{"compound": "CaMg2As2", "space_group": "P-3m1, trigonal", "method": "evGW0", "theoretical Eg [eV]": 2.6}
{"compound": "Y3MgONSe3", "space_group": "P21/m, monoclinic", "method": "HSE06", "theoretical Eg [eV]": 1.6}
{"compound": "ScGeO", "space_group": "P4/nmm, tetragonal", "method": "r2SCAN", "theoretical Eg [eV]": 0.0}
{"compound": "Ba3PdGe2", "space_group": "Cmcm, orthorhombic", "method": "r2SCAN", "theoretical Eg [eV]": 0.0}
{"compound": "Cu3ScS3", "space_group": "P-31m, trigonal", "method": "r2SCAN", "theoretical Eg [eV]": 1.2, "expt.": "Cu3ScS3 (trigonal, P-3): band gap = 1.86 eV (thermal gap from conductivity)"}
{"compound": "BeGaSiN3", "space_group": "Pna21", "method": "HSE06", "theoretical Eg [eV]": 5.7}
{"compound": "V4Mo3Tc", "space_group": "Pmmm, orthorhombic", "method": "r2SCAN", "theoretical Eg [eV]": 0.0}
{"compound": "copper gallium oxide", "space_group": "P-4m2, tetragonal", "method": "r2SCAN", "theoretical Eg [eV]": 0.0, "expt.": "CuGaO2 (delafossite): optical gap = 3.6 eV (direct absorption edge)"}